Relaxed structures from a DFT study of interstitial Ru in GaAlAs2 (P-4m2)

They can include metastable forms and reference structures, such as a clean host or a free molecule. Learned potentials proposed many of the starting structures, and made any amorphous part.

A periodic cell (Al12As24Ga12Ru, charge -1, atomic moments summing to 1 μB), relaxed in r2SCAN:
49
Lattice="-4.0142 -8.0284 -5.6691 4.0142 -8.0284 5.6691 -8.0284 4.0142 5.6691" pbc="T T T"
Al -5.982 -6.044 -2.822
Al -1.981 -6.029 -2.759
Al -1.977 -10.038 -2.74
As -1.977 -12.053 -1.376
As -5.986 -8.021 -1.383
As -5.975 -4.018 -1.418
As -1.978 -4.017 -1.377
As -1.97 -8.025 -1.349
Ga -8.01 -4.028 -0.09
Ga -3.989 -12.054 0.035
Ga -3.982 -4.011 0.047
Ga -3.964 -8.013 0.061
Ga 0.014 -8.012 0.084
As 0.039 -14.049 1.445
As -3.993 -10.042 1.435
As -8.031 -6.04 1.433
Ru -10.007 -4.032 1.413
As -8.026 -2.01 1.421
As -3.99 -2.002 1.449
As 0.043 -10.054 1.461
As -4.007 -5.995 1.476
As 0.033 -5.983 1.469
As 0.036 -1.999 1.464
Al -6.022 -10.037 2.773
Al -1.982 -10.037 2.841
Al -6.027 -2.016 2.843
Al -6.034 -6.001 2.853
Al -1.982 -6.001 2.863
Al -1.969 -1.986 2.869
As -6.002 -12.052 4.096
As -6.021 -8.045 4.214
As -1.98 -8.029 4.244
As 2.038 -8.042 4.227
As -6.018 0.011 4.223
As -6.035 -4.006 4.273
As -1.981 -4.003 4.274
Ga -4.02 -8.059 5.64
Ga -7.985 -8.039 5.7
Ga 0.034 -8.048 5.671
Ga -4.011 -4.02 5.667
Ga -7.988 0.027 5.704
Ga -4.02 0.01 5.656
As 0.04 -6.053 7.088
As -4.015 -6.049 7.052
As -4.025 -2.005 7.064
Al -1.998 -6.042 8.434
Al -5.981 -6.054 8.519
Al -5.991 -1.991 8.526
Ga -3.975 -4.02 11.265

A periodic cell (Al12As24Ga12Ru, charge -1, net moment 1 μB), relaxed in HSE06:
49
Lattice="-4.0142 -8.0284 -5.6691 4.0142 -8.0284 5.6691 -8.0284 4.0142 5.6691" pbc="T T T"
Al -5.964 -5.99 -2.846
As -2.109 -7.93 -1.492
As -1.999 -3.844 -1.518
As -2.016 -11.892 -1.358
As -6.042 -7.996 -1.42
As -6.003 -3.981 -1.445
Ga -0.169 -7.915 -0.078
Ga -4.061 -11.985 0.012
Ga -4.055 -7.983 0.02
Ga -8.009 -4.078 -0.003
Ga -3.974 -3.96 -0.04
Ga -0.039 -3.927 -0.032
As 0.035 -13.983 1.385
As -4.017 -9.991 1.441
As 0.04 -9.95 1.382
As -8.026 -6.064 1.428
As -4.039 -5.961 1.412
As -0.092 -5.851 1.449
As -7.999 -2.091 1.42
As -4.008 -1.972 1.411
As -0.025 -1.934 1.415
Al -6.041 -10.063 2.845
Al -1.951 -10.008 2.79
Al -10.054 -5.954 2.806
Al -10.018 -1.882 2.806
Al -6.023 -6.017 2.859
Al -2.053 -5.94 2.865
Al 1.945 -5.806 2.894
Al -5.997 -2.041 2.851
Al -2.022 -1.99 2.859
As -5.995 -12.086 4.229
As -5.969 -8.048 4.239
As -1.944 -8.013 4.182
As 2.03 -7.914 4.181
As -6.061 -4.025 4.254
As -2.113 -3.968 4.328
As -6.007 -0.048 4.283
Ga -8.023 -11.985 5.634
Ga -3.916 -8.18 5.615
Ga 0.054 -8.003 5.631
Ga -7.975 -7.938 5.661
Ga -4.023 -0.066 5.709
Ga -4.096 -4.21 5.847
As -3.782 -6.283 7.09
As 0.081 -5.992 7.066
Ru -6.248 -3.713 7.05
As -4.061 -2.025 7.158
Al -5.849 -5.853 8.312
Al -1.864 -6.104 8.533

A periodic cell (Al12As24Ga12Ru, charge +3, net moment 1 μB), relaxed in HSE06:
49
Lattice="-4.0142 -8.0284 -5.6691 4.0142 -8.0284 5.6691 -8.0284 4.0142 5.6691" pbc="T T T"
Ru -4.58 -8.029 -3.256
Al -6.076 -5.91 -2.828
As -2.57 -8.038 -1.773
As -2.051 -12.069 -1.4
As -2.061 -3.985 -1.4
As -5.97 -8.021 -1.275
As -6.029 -4 -1.348
Ga -8.044 -4.002 0.039
Ga -4.025 -12.023 0.059
Ga -4.028 -4.015 0.053
Ga -4.006 -8.024 0.216
As -7.969 -6.02 1.417
As -7.999 -1.997 1.43
As -4.021 -2.001 1.441
As 0.049 -13.898 1.459
As -4.005 -10.07 1.514
As -0.041 -10.092 1.457
As -3.978 -5.971 1.502
As -0.029 -5.957 1.459
As 0.076 -2.157 1.46
Al -9.947 -6.125 2.819
Al -2.049 -2.101 2.838
Al -6.018 -1.997 2.837
Al -9.972 -1.915 2.827
Al -6.038 -10.036 2.854
Al -2.021 -10.028 2.917
Al -5.999 -6.047 2.856
Al -2.007 -6.016 2.917
As -5.975 -8.041 4.249
As 1.965 -8.026 4.238
As -6.021 -4.012 4.224
As -6.013 0.018 4.206
As -6.014 -12.041 4.269
As -1.986 -8.022 4.294
As -2.007 -4.013 4.315
Ga -8.027 -7.95 5.52
Ga -8.045 -0.071 5.525
Ga -3.994 -8.02 5.696
Ga 0 -8.019 5.712
Ga -4.022 -4.03 5.7
Ga -4.108 -0.006 5.71
Ga -7.702 -4.01 5.932
As -4.027 -6.023 7.104
As -0.018 -6.011 7.108
As -4.006 -2.021 7.089
Al -6.009 -6.024 8.508
Al -2.026 -5.994 8.497
Al -5.995 -1.997 8.503
Ga -4.032 -4.03 11.219

A periodic cell (Al12As24Ga12Ru, charge -1, net moment 3 μB), relaxed in HSE06:
49
Lattice="-4.0142 -8.0284 -5.6691 4.0142 -8.0284 5.6691 -8.0284 4.0142 5.6691" pbc="T T T"
Al -6.009 -5.982 -2.849
As -6.007 -7.988 -1.452
As -2.055 -7.995 -1.46
As -2.001 -11.979 -1.414
As -6.03 -3.982 -1.428
As -2.015 -4.006 -1.417
Ga -4.007 -12.003 0.011
Ga -8.001 -7.985 -0.009
Ga -4.019 -8.001 0.019
Ga -0.084 -8 -0.049
Ga -8.04 -3.984 0.002
Ga -4.031 -3.991 0.007
As 0.004 -14.002 1.408
As -4.02 -10.01 1.425
As -0.017 -10.023 1.432
As -8.035 -5.979 1.41
As -4.022 -5.989 1.42
As -0.011 -5.965 1.422
As -8.032 -1.992 1.413
As -4.022 -1.991 1.415
As 0.003 -1.983 1.407
Al -6.022 -10.01 2.836
Al -2.009 -9.994 2.842
Al -10.035 -5.985 2.813
Al -6.025 -5.992 2.822
Al -2.006 -6.009 2.826
Al -10.034 -1.974 2.814
Al -6.021 -1.979 2.824
Al -2.002 -1.957 2.808
Al 2.014 -10.033 2.862
Al 2.011 -5.946 2.864
As -6.023 -12.011 4.239
As -6.002 -7.996 4.228
As -1.978 -7.997 4.24
As -6.03 -3.985 4.206
As -1.975 -3.976 4.212
As -6.007 0.032 4.225
As 2.02 -7.988 4.256
Ga -3.956 -3.982 5.632
Ga -8.01 -12.008 5.684
Ga -7.995 -7.984 5.664
Ga -3.983 -8.011 5.665
Ga 0.033 -7.993 5.697
Ga -8.008 0.027 5.654
As -4.004 -6.015 7.084
As 0.001 -5.968 7.093
Ru -6.051 -3.969 7.064
As -4.005 -1.947 7.086
Al -2.003 -5.981 8.499

A periodic cell (Al12As24Ga12Ru, charge +2), relaxed in DD-RSH-CAM:
49
Lattice="-4.0142 -8.0284 -5.6691 4.0142 -8.0284 5.6691 -8.0284 4.0142 5.6691" pbc="T T T"
Al -5.976 -6.087 -2.832
Al -1.987 -10.143 -2.713
Al -1.945 -5.9 -2.729
As -1.991 -8.007 -1.477
As -5.892 -4.026 -1.51
As -6.045 -8.023 -1.379
As -1.956 -3.925 -1.356
As -1.977 -12.123 -1.348
Ga -7.86 -4.037 -0.118
Ga -4.014 -12.046 0.034
Ga -4.029 -8.043 -0.004
Ga -3.977 -4.013 0.044
As -3.996 -10.037 1.438
As 0.018 -10.037 1.397
As -8.073 -5.98 1.44
As -4.002 -6.038 1.418
As -0.012 -6.021 1.419
Ru -10.014 -4.016 1.436
As -8.044 -2.065 1.404
As 0.106 -14.101 1.46
As -3.996 -2.009 1.452
As 0.059 -1.941 1.469
Al -1.978 -10.005 2.815
Al -6.009 -5.982 2.831
Al -6.011 -2.065 2.85
Al -5.992 -10.02 2.866
Al -2.007 -6.033 2.85
Al -1.997 -1.976 2.885
As -6.007 -8.001 4.213
As 1.912 -8.02 4.203
As -1.97 -4.014 4.232
As -6.016 -0.04 4.225
As -6.02 -12.048 4.303
As -2.009 -8.037 4.26
As -5.954 -4.027 4.267
Ga 3.886 -8.031 5.58
Ga -7.966 -4.009 5.642
Ga -7.951 -8.049 5.672
Ga -4.031 -8.02 5.658
Ga -0.037 -8.027 5.715
Ga -3.945 -4.024 5.693
Ga -7.954 0.023 5.699
Ga -4.057 -0.011 5.683
As -3.965 -6.034 7.126
As 0.032 -6.016 7.125
As -3.982 -2.01 7.121
Al -1.964 -6.051 8.547
Al -6.001 -6.012 8.475
Al -6.016 -2.001 8.477

A periodic cell (Al12As24Ga12Ru, charge +1, net moment 1 μB), relaxed in DD-RSH-CAM:
49
Lattice="-4.0142 -8.0284 -5.6691 4.0142 -8.0284 5.6691 -8.0284 4.0142 5.6691" pbc="T T T"
Al -5.965 -6.082 -2.831
Al -1.987 -10.084 -2.689
Al -1.951 -5.974 -2.701
As -5.918 -4.032 -1.481
As -1.966 -12.097 -1.351
As -6.018 -8.02 -1.369
As -1.953 -3.964 -1.352
As -1.986 -8.023 -1.349
Ga -7.941 -4.028 -0.146
Ga -4.005 -12.048 0.026
Ga -3.978 -4.009 0.047
Ga -4.013 -8.026 0.052
As 0.039 -10.056 1.433
As -3.987 -10.044 1.444
As -8.083 -5.983 1.434
Ru -10.016 -4.017 1.426
As -8.054 -2.055 1.407
As 0.104 -14.1 1.463
As -4.021 -6.012 1.458
As 0.01 -6.002 1.46
As -3.996 -2.008 1.464
As 0.066 -1.95 1.472
Al -6.012 -10.016 2.802
Al -1.971 -10.021 2.831
Al -6.043 -5.971 2.841
Al -6.03 -2.052 2.841
Al -2.005 -6.022 2.86
Al -1.979 -1.968 2.878
As -6.006 -12.051 4.152
As -6.021 -8.015 4.193
As 1.967 -8.036 4.206
As -1.977 -4.004 4.238
As -6.03 -0.016 4.203
As -1.995 -8.038 4.258
As -6.001 -4.012 4.277
Ga -4.039 -8.046 5.637
Ga -7.949 -8.059 5.69
Ga 0 -8.043 5.696
Ga -7.985 -4.005 5.72
Ga -3.976 -4.016 5.675
Ga -7.955 0.028 5.711
Ga -4.061 0.017 5.658
As -3.988 -6.049 7.077
As 0.053 -6.034 7.1
As -4.011 -1.99 7.081
Al -1.974 -6.054 8.466
Al -5.982 -6.041 8.495
Al -5.999 -1.994 8.504
Ga -4.049 -4.02 11.219

A periodic cell (Al12As24Ga12Ru, net moment 2 μB), relaxed in DD-RSH-CAM:
49
Lattice="-4.0142 -8.0284 -5.6691 4.0142 -8.0284 5.6691 -8.0284 4.0142 5.6691" pbc="T T T"
Al -2.002 -10.085 -2.793
Al -6.024 -6.041 -2.839
Al -2.003 -5.972 -2.796
As -5.976 -4.015 -1.46
As -2.005 -12.07 -1.401
As -6.022 -8.031 -1.426
As -1.998 -8.025 -1.42
As -1.996 -3.99 -1.398
Ga -7.959 -4.019 -0.059
Ga -4.012 -8.03 -0.004
Ga -4.002 -4.011 0.024
As -0.005 -14.035 1.437
As -4.017 -10.032 1.429
As 0.006 -10.031 1.417
As -8.019 -6.044 1.432
As -4.009 -6.025 1.43
As 0.005 -6.022 1.427
Ru -10.039 -4.015 1.406
As -8.022 -1.99 1.424
As -4.014 -2.008 1.443
As -0.006 -2.02 1.438
Al -6.025 -10.034 2.829
Al -2.001 -10.022 2.822
Al -6.017 -6.017 2.834
Al -2.001 -6.019 2.835
Al -6.028 -2.019 2.839
Al -2.001 -2.002 2.847
As -6.028 -12.049 4.199
As -6.028 -8.03 4.226
As -2.01 -8.026 4.236
As 1.959 -8.032 4.206
As -6.011 -4.018 4.239
As -2.01 -4.015 4.24
As -6.02 -0.009 4.231
Ga 3.941 -8.03 5.616
Ga -8.013 -8.031 5.672
Ga -4.028 -8.033 5.654
Ga -0.018 -8.037 5.68
Ga -8.011 -4.009 5.667
Ga -4.01 -4.026 5.676
Ga -0.009 -4.015 5.681
Ga -8.005 0.003 5.679
Ga -4.022 -0.002 5.662
As -4.014 -6.037 7.09
As -0.007 -6.029 7.095
As -4.012 -2.009 7.082
Al -6.02 -6.035 8.491
Al -2.01 -6.037 8.5
Al -6.015 -1.998 8.491

A periodic cell (Al12As24Ga12Ru, charge -1, net moment 1 μB), relaxed in DD-RSH-CAM with forces of up to 0.11 eV/Å left:
49
Lattice="-4.0142 -8.0284 -5.6691 4.0142 -8.0284 5.6691 -8.0284 4.0142 5.6691" pbc="T T T"
Al -2.028 -9.966 -2.864
Al -5.965 -5.989 -2.846
As -2.114 -7.929 -1.5
As -6.005 -3.98 -1.45
As -1.997 -3.84 -1.525
As -2.015 -11.891 -1.365
As -6.039 -7.995 -1.426
Ga -0.17 -7.915 -0.077
Ga -4.063 -11.983 0.008
Ga -4.055 -7.985 0.022
Ga -8.008 -4.082 -0.001
Ga -3.974 -3.958 -0.043
Ga -0.041 -3.931 -0.031
As 0.035 -13.984 1.392
As -4.016 -9.994 1.449
As 0.04 -9.95 1.384
As -8.026 -6.068 1.436
As -4.04 -5.958 1.414
As -7.999 -2.09 1.423
As -4.008 -1.974 1.419
As -0.027 -1.933 1.415
As -0.089 -5.859 1.453
Al -6.041 -10.062 2.845
Al -1.949 -10.007 2.788
Al -10.017 -1.88 2.806
Al -6.022 -6.015 2.86
Al -2.055 -5.939 2.863
Al 1.948 -5.809 2.893
Al -5.998 -2.043 2.852
Al -2.02 -1.99 2.86
As -5.992 -12.086 4.224
As -5.971 -8.047 4.234
As -1.941 -8.011 4.176
As 2.029 -7.916 4.181
As -6.061 -4.026 4.255
As -2.117 -3.968 4.321
As -6.009 -0.051 4.279
Ga -8.021 -11.983 5.633
Ga -3.917 -8.177 5.614
Ga 0.053 -8.006 5.634
Ga -7.977 -7.939 5.66
Ga -4.02 -0.067 5.708
Ga -4.097 -4.205 5.847
As -3.78 -6.279 7.098
As 0.082 -5.99 7.067
Ru -6.248 -3.715 7.057
As -4.057 -2.026 7.161
Al -5.851 -5.85 8.311
Al -1.859 -6.105 8.535

A periodic cell (Al12As24Ga12Ru, charge -2), relaxed in DD-RSH-CAM with forces of up to 0.12 eV/Å left:
49
Lattice="-4.0142 -8.0284 -5.6691 4.0142 -8.0284 5.6691 -8.0284 4.0142 5.6691" pbc="T T T"
Al -5.99 -6.021 -2.866
Al -2.054 -10.009 -2.839
As -6.018 -3.995 -1.488
As -1.994 -12.013 -1.444
As -6.018 -8.017 -1.439
As -1.973 -8.018 -1.428
As -2.053 -4.081 -1.427
Ga -8.021 -3.979 -0.072
Ga -0.084 -15.959 0.008
Ga -3.997 -8.023 -0.034
Ga -0.061 -4.1 0.027
Ga -4.04 -4.019 -0.035
Ga -0.029 -11.919 0.065
Ga -0.014 -8.133 0.078
As 0.037 -13.995 1.413
As -4.024 -10.015 1.408
As 0.012 -6.062 1.435
As -8.079 -5.99 1.38
As -4.037 -6.019 1.405
As -8.064 -1.983 1.373
As -4.089 -2.015 1.392
As 0.214 -10.031 1.576
As -0.098 -1.966 1.563
Al -1.927 -10.031 2.718
Al -6.068 -10.004 2.781
Al -6.057 -6.011 2.805
Al -2.019 -6.006 2.815
Al 2 -5.998 2.837
Al -10.031 -2.015 2.822
Al -6.099 -2.018 2.801
Al -2.11 -1.994 2.823
As -5.945 -11.974 4.123
As -5.899 -0.023 4.092
As -6.099 -8.016 4.199
As -2.047 -8.044 4.178
As 1.94 -7.971 4.229
As -6.083 -4.013 4.215
As -2.05 -3.998 4.222
Ru -7.006 1.996 5.036
Ga -4.064 -8.022 5.587
Ga -0.053 -8.019 5.643
Ga -4.067 -4.017 5.63
Ga -0.007 -3.985 5.633
Ga -4.014 0.009 5.636
As -3.994 -6.028 6.989
As 0.047 -5.999 7.043
As -4.054 -2.006 7.058
Al -1.981 -5.993 8.385
Al -4.924 -6.027 9.272

A periodic cell (Al12As24Ga12Ru, charge +4), relaxed in DD-RSH-CAM:
49
Lattice="-4.0142 -8.0284 -5.6691 4.0142 -8.0284 5.6691 -8.0284 4.0142 5.6691" pbc="T T T"
Ru -4.554 -8.04 -3.224
Al -6.124 -5.947 -2.819
As -2.554 -8.049 -1.765
As -2.058 -12.072 -1.41
As -6.012 -4.017 -1.374
As -2.076 -3.984 -1.407
As -5.929 -8.01 -1.264
Ga -8.031 -4.006 0.021
Ga -4.03 -12.007 0.052
Ga -4.034 -4.023 0.059
Ga -3.976 -8.021 0.251
As 0.078 -13.992 1.444
As -7.929 -6.023 1.405
As 0.125 -2.062 1.432
As -7.985 -2.007 1.425
As -4.036 -1.989 1.446
As -4.005 -10.074 1.53
As -0.051 -10.076 1.485
As -3.98 -5.966 1.525
As -0.034 -5.967 1.485
Al -9.898 -6.121 2.816
Al -9.938 -1.931 2.837
Al -6.041 -10.026 2.854
Al -2.027 -10.021 2.928
Al -5.994 -6.068 2.882
Al -2.009 -6.02 2.926
Al -2.094 -2.06 2.858
Al -6.028 -1.995 2.851
As -5.994 -12.041 4.246
As 1.945 -8.023 4.214
As -6.036 -4.016 4.212
As -6.039 0.038 4.211
As -5.995 -8.064 4.283
As -1.994 -8.02 4.296
As -2 -3.997 4.29
Ga -8.055 -7.909 5.544
Ga -8.075 -0.099 5.547
Ga -3.995 -8.02 5.704
Ga -0.008 -8.019 5.702
Ga -4.028 -4.035 5.676
Ga -4.144 -0.014 5.719
Ga -7.72 -4.009 5.917
As -4.029 -6.018 7.099
As -0.03 -6.013 7.093
As -3.992 -2.032 7.078
Al -6.006 -6.023 8.5
Al -2.034 -5.99 8.482
Al -5.985 -1.995 8.489
Ga -4.037 -4.016 11.154

A periodic cell (Al12As24Ga12Ru, charge +3, net moment 1 μB), relaxed in DD-RSH-CAM:
49
Lattice="-4.0142 -8.0284 -5.6691 4.0142 -8.0284 5.6691 -8.0284 4.0142 5.6691" pbc="T T T"
Ru -4.569 -8.029 -3.244
Al -6.071 -5.915 -2.823
As -2.555 -8.037 -1.773
As -2.052 -12.071 -1.406
As -6.03 -4 -1.352
As -2.06 -3.984 -1.406
As -5.98 -8.021 -1.274
Ga -8.046 -4.004 0.039
Ga -4.024 -12.022 0.058
Ga -4.027 -4.012 0.051
Ga -4.003 -8.024 0.214
As -7.967 -6.021 1.426
As -7.997 -1.997 1.432
As 0.051 -13.904 1.461
As -4.004 -10.071 1.52
As -0.045 -10.093 1.458
As -3.978 -5.969 1.504
As -0.033 -5.955 1.464
As 0.077 -2.15 1.46
As -4.016 -2.001 1.452
Al -9.944 -6.125 2.821
Al -2.042 -2.097 2.845
Al -6.017 -1.997 2.837
Al -9.967 -1.913 2.827
Al -6.04 -10.036 2.853
Al -2.019 -10.028 2.918
Al -5.997 -6.048 2.857
Al -2.008 -6.017 2.917
As -5.974 -8.043 4.244
As 1.962 -8.026 4.231
As -6.032 -4.013 4.217
As -6.014 0.019 4.199
As -6.011 -12.04 4.261
As -1.983 -8.022 4.29
As -2.011 -4.015 4.312
Ga -8.026 -7.957 5.52
Ga -8.044 -0.066 5.525
Ga -3.993 -8.018 5.696
Ga 0.002 -8.021 5.713
Ga -4.029 -4.031 5.697
Ga -4.111 -0.005 5.711
Ga -7.729 -4.01 5.917
As -4.027 -6.023 7.111
As -0.013 -6.011 7.114
As -4.008 -2.021 7.093
Al -6.013 -6.024 8.506
Al -2.023 -5.993 8.495
Al -5.997 -1.998 8.501
Ga -4.032 -4.028 11.218

A periodic cell (Al12As24Ga12Ru, charge -1, net moment 3 μB), relaxed in DD-RSH-CAM:
49
Lattice="-4.0142 -8.0284 -5.6691 4.0142 -8.0284 5.6691 -8.0284 4.0142 5.6691" pbc="T T T"
Al -6.013 -5.99 -2.847
As -2.056 -7.997 -1.472
As -2.004 -11.978 -1.416
As -5.999 -7.988 -1.44
As -6.044 -3.98 -1.447
As -2.014 -4.008 -1.418
Ga -4.02 -12.003 0.006
Ga -8.007 -7.989 -0.011
Ga -4.007 -8.002 0.029
Ga -0.086 -8 -0.046
Ga -8.039 -3.987 0.007
Ga -4.044 -3.983 -0.004
As 0.002 -14.001 1.417
As -4.016 -10.017 1.438
As -0.011 -10.026 1.428
As -8.029 -5.99 1.416
As -4.023 -5.978 1.42
As -0.011 -5.967 1.426
As -8.027 -1.981 1.411
As -4.022 -1.99 1.423
As -0.001 -1.98 1.407
Al -6.027 -10.011 2.832
Al -1.999 -9.987 2.838
Al -10.037 -5.988 2.809
Al -6.021 -5.988 2.827
Al -2.008 -6.017 2.822
Al -10.03 -1.974 2.811
Al -6.023 -1.983 2.827
Al -2.002 -1.949 2.811
Al 2.013 -10.034 2.867
Al 2.01 -5.948 2.866
As -6.02 -12.009 4.233
As -6.001 -7.998 4.222
As -1.976 -7.997 4.244
As -6.029 -3.985 4.21
As -1.98 -3.98 4.191
As -6.011 0.032 4.219
As 2.025 -7.989 4.257
Ga -3.95 -3.982 5.629
Ga -8.008 -12.003 5.686
Ga -7.998 -7.989 5.659
Ga -3.986 -7.998 5.666
Ga 0.037 -7.997 5.694
Ga -8.009 0.028 5.655
As -4.002 -6.009 7.096
As 0 -5.971 7.093
Ru -6.045 -3.973 7.073
As -4.007 -1.948 7.087
Al -2.001 -5.979 8.5

A periodic cell (Al12As24Ga12Ru, charge +2), relaxed in HSE06:
49
Lattice="-4.0142 -8.0284 -5.6691 4.0142 -8.0284 5.6691 -8.0284 4.0142 5.6691" pbc="T T T"
Al -5.977 -6.084 -2.828
Al -1.987 -10.14 -2.718
Al -1.947 -5.903 -2.733
As -1.99 -8.006 -1.471
As -5.9 -4.024 -1.498
As -6.047 -8.024 -1.377
As -1.962 -3.93 -1.354
As -1.98 -12.118 -1.348
Ga -7.867 -4.036 -0.112
Ga -4.012 -12.046 0.036
Ga -4.033 -8.038 -0.006
Ga -3.98 -4.015 0.045
As -3.995 -10.033 1.429
As 0.02 -10.038 1.397
As -8.069 -5.985 1.435
As -4 -6.037 1.418
As -0.009 -6.021 1.413
Ru -10.016 -4.016 1.431
As -8.039 -2.061 1.403
As -3.996 -2.007 1.443
As 0.102 -14.094 1.452
As 0.054 -1.948 1.464
Al -1.98 -10.007 2.815
Al -6.007 -5.982 2.834
Al -5.989 -10.016 2.863
Al -2.003 -6.031 2.851
Al -6.006 -2.062 2.853
Al -2 -1.979 2.887
As -6.004 -8.002 4.22
As 1.921 -8.02 4.213
As -1.968 -4.016 4.242
As -6.013 -0.038 4.234
As -6.021 -12.048 4.298
As -2.008 -8.037 4.263
As -5.956 -4.026 4.272
Ga 3.892 -8.033 5.583
Ga -7.965 -4.012 5.644
Ga -7.953 -8.042 5.667
Ga -4.028 -8.02 5.657
Ga -0.036 -8.024 5.712
Ga -3.946 -4.025 5.692
Ga -7.959 0.019 5.693
Ga -4.053 -0.018 5.685
As -3.966 -6.033 7.12
As 0.033 -6.018 7.122
As -3.983 -2.016 7.119
Al -1.965 -6.055 8.544
Al -5.998 -6.013 8.479
Al -6.015 -2.001 8.479

A periodic cell (Al12As24Ga12Ru, charge +1, atomic moments summing to 0.9 μB), relaxed in HSE06:
49
Lattice="-4.0142 -8.0284 -5.6691 4.0142 -8.0284 5.6691 -8.0284 4.0142 5.6691" pbc="T T T"
Al -5.964 -6.08 -2.829
Al -1.985 -10.083 -2.692
Al -1.953 -5.974 -2.703
As -5.923 -4.03 -1.472
As -6.018 -8.02 -1.366
As -1.971 -12.095 -1.349
As -1.988 -8.023 -1.349
As -1.96 -3.966 -1.349
Ga -7.945 -4.026 -0.145
Ga -4.005 -12.049 0.029
Ga -4.014 -8.024 0.05
Ga -3.982 -4.012 0.05
As 0.039 -10.057 1.431
As -3.987 -10.041 1.436
As -8.081 -5.985 1.428
Ru -10.016 -4.017 1.421
As -8.052 -2.053 1.407
As 0.103 -14.093 1.456
As -4.02 -6.013 1.456
As 0.013 -6.003 1.452
As -3.995 -2.006 1.454
As 0.064 -1.955 1.468
Al -6.009 -10.015 2.801
Al -1.973 -10.022 2.83
Al -6.042 -5.971 2.844
Al -6.026 -2.051 2.844
Al -2.001 -6.022 2.86
Al -1.982 -1.97 2.879
As -6.008 -12.05 4.153
As -6.017 -8.015 4.2
As 1.973 -8.036 4.215
As -1.976 -4.006 4.245
As -6.026 -0.015 4.211
As -1.995 -8.038 4.261
As -6.003 -4.012 4.283
Ga -4.036 -8.045 5.638
Ga -7.952 -8.054 5.684
Ga 0 -8.039 5.695
Ga -7.988 -4.008 5.717
Ga -3.976 -4.016 5.676
Ga -7.959 0.025 5.706
Ga -4.058 0.011 5.66
As -3.987 -6.047 7.072
As 0.054 -6.035 7.099
As -4.01 -1.993 7.08
Al -1.975 -6.056 8.466
Al -5.98 -6.04 8.497
Al -6 -1.995 8.505
Ga -4.046 -4.021 11.222

A periodic cell (Al12As24Ga12Ru, charge -1, atomic moments summing to 0.9 μB), relaxed in HSE06:
49
Lattice="-4.0142 -8.0284 -5.6691 4.0142 -8.0284 5.6691 -8.0284 4.0142 5.6691" pbc="T T T"
Al -5.966 -5.989 -2.847
As -2.111 -7.93 -1.494
As -1.997 -3.846 -1.517
As -2.016 -11.89 -1.356
As -6.043 -7.996 -1.422
As -6.005 -3.981 -1.447
Ga -0.171 -7.913 -0.081
Ga -4.063 -11.983 0.011
Ga -4.058 -7.981 0.018
Ga -8.007 -4.079 0
Ga -3.976 -3.959 -0.043
Ga -0.037 -3.93 -0.031
As 0.034 -13.986 1.387
As -4.018 -9.99 1.441
As 0.04 -9.95 1.38
As -8.025 -6.065 1.429
As -4.039 -5.96 1.411
As -7.998 -2.09 1.42
As -4.008 -1.971 1.408
As -0.025 -1.938 1.416
As -0.092 -5.851 1.451
Al -6.04 -10.063 2.846
Al -1.951 -10.007 2.788
Al -10.053 -5.954 2.806
Al -5.996 -2.041 2.85
Al -10.018 -1.882 2.805
Al -6.022 -6.018 2.861
Al -2.054 -5.941 2.864
Al 1.946 -5.803 2.898
Al -2.024 -1.989 2.858
As -5.994 -12.086 4.231
As -5.968 -8.049 4.241
As -1.945 -8.014 4.181
As 2.031 -7.915 4.18
As -6.06 -4.025 4.253
As -2.112 -3.968 4.324
As -6.005 -0.049 4.283
Ga -8.023 -11.989 5.636
Ga -3.915 -8.177 5.618
Ga 0.053 -8.001 5.628
Ga -7.975 -7.941 5.663
Ga -4.022 -0.066 5.71
Ga -4.092 -4.208 5.847
As -3.781 -6.281 7.092
As 0.08 -5.991 7.066
Ru -6.248 -3.712 7.05
As -4.061 -2.024 7.16
Al -5.849 -5.856 8.313
Al -1.863 -6.104 8.534

A periodic cell (Al12As24Ga12Ru, charge -2), relaxed in HSE06:
49
Lattice="-4.0142 -8.0284 -5.6691 4.0142 -8.0284 5.6691 -8.0284 4.0142 5.6691" pbc="T T T"
Al -5.993 -6.021 -2.867
Al -2.052 -10.009 -2.834
As -6.014 -3.995 -1.485
As -1.998 -12.018 -1.446
As -6.016 -8.015 -1.433
As -1.974 -8.014 -1.428
As -2.05 -4.088 -1.416
Ga -8.013 -3.977 -0.072
Ga -0.084 -15.957 0.018
Ga -3.995 -8.019 -0.036
Ga -0.062 -4.106 0.039
Ga -4.04 -4.019 -0.036
Ga -0.034 -11.925 0.057
Ga -0.015 -8.13 0.067
As 0.035 -13.992 1.408
As -4.028 -10.012 1.398
As 0.008 -6.069 1.43
As -8.08 -5.99 1.375
As -4.04 -6.018 1.399
As -8.062 -1.981 1.368
As -4.089 -2.013 1.382
As 0.196 -10.032 1.552
As -0.105 -1.962 1.585
Al -1.934 -10.031 2.715
Al -6.066 -10.006 2.78
Al -6.059 -6.012 2.807
Al -2.023 -6.008 2.814
Al 1.996 -6.002 2.834
Al -10.032 -2.013 2.819
Al -6.095 -2.018 2.798
Al -2.12 -1.994 2.83
As -5.93 -11.975 4.124
As -5.881 -0.024 4.092
As -6.096 -8.018 4.205
As -2.046 -8.045 4.182
As 1.945 -7.966 4.24
As -6.078 -4.012 4.219
As -2.051 -4 4.227
Ru -7.014 1.992 5.049
Ga -4.061 -8.017 5.589
Ga -0.051 -8.013 5.639
Ga -4.064 -4.018 5.633
Ga -0.007 -3.983 5.63
Ga -4.007 0.007 5.638
As -3.99 -6.027 6.988
As 0.046 -5.996 7.035
As -4.052 -2.008 7.056
Al -1.976 -5.993 8.385
Al -4.937 -6.029 9.268
